DFT results

With r2SCAN+rVV10, we obtain for a neutral vacancy on the sulfur sublattice in grumiplucite (Bi2HgS4) [C2/m, #12] a change in total supercell magnetisation on introducing a vacancy of 0.00 μ_B.